Computed values

GaAlO3 [R3c], Hg substituting for Ga, 1 in 8 | GGA-PBEsol | net spin moment of the cell: 1 μB | largest spin moment on one atom: 0.164 μB
ScGe₂SbSe₅ [P3m1, #156] | HSE | calculated smallest direct gap: 0.983 eV
Ti₂NCl [P3̄m1, #164] | GGA-PBEsol | lowest optical phonon at the zone centre (negative if imaginary): 101.1 cm⁻¹
AgI [I-4m2], neutral Li interstitial, under +3% of biaxial strain in the (001) plane, 32-atom cell | HSE (remark: doubtful) | net spin moment of the cell: 0.999 μB | largest spin moment on one atom: 0.141 μB
Zr₃SnS₈ [P3̄m1, #164], two-dimensional structure, N = 3 layers | WC (remark: doubtful) | density of states within about 0.2 eV of the Fermi level: 0.110 states/eV per atom
TiNbGe₄ [Amm2, #38], (010)-oriented surface, thickness t = 9.3 Å | r²SCAN (remark: doubtful: it includes the strain energy of another functional's geometry) | surface energy: 1.43 J/m²
AlN, neutral aluminum vacancy, biaxially strained by -0.5% in the (0001) plane, cell of 36 atoms | WC | net spin moment of the cell: 3 μB | largest spin moment on one atom: 0.221 μB
ordered InP₀.₅As₀.₂₅Sb₀.₂₅ [Pmm2, #25], neutral phosphorus-on-indium antisite defect (next to 1 As, 2 P and 1 Sb), 32-atom cell, μ_i = μ_i(pure element) | LDA (remark: doubtful: it includes the strain energy of another functional's geometry) | formation energy: 2.06 eV
LiAlS₂ [R3m, #160], (112̄0)-oriented surface, thickness t = 9.4 Å | GGA-PBEsol | ionization potential: 5.97 eV
Ti [P6/mmm, #191], (112̄0)-oriented surface, thickness t = 9.0 Å | MEAM (force field) | surface energy: 2.16 J/m² [experimental value: Ti (P63/mmc): mean surface energy = 1.7 J/m²]
Bi₂Ti₄O₁₁ [C2/m, #12], phosphorus substitutional on oxygen (site 2 of 6), dopant: P, 9.09% | LAK (remark: doubtful) | calculated widest gap near the Fermi level: 0.719 eV [experimental value: undoped Bi2Ti4O11 (monoclinic, C2/c): optical gap = 3.24 eV (powder, UV-Vis diffuse reflectance)]
ordered NbZr₀.₅Ti₀.₅O₄ [Pm, #6] | PBE+U | net magnetic moment: 0.10 μB per atom